DFT results

r2SCAN+rVV10 predicts that an Os atom (bonded to 10 C) of gaseous bis(cyclopentadienyl)osmium (OsCp2) (molecule in vacuo) has an interatomic distance between bonded Os and C atoms of 2.18 angstrom.